Calculated properties

| crystal | space group | case | theory | remark | ω_max(Γ) [cm^-1] |
|---|---|---|---|---|---|
| Si3Ge2Sn | I-4m2 | -2.4% uniaxial strain along [001] | PET-MAD-S 1.6 (machine-learned potential) | without LO-TO splitting | 463 |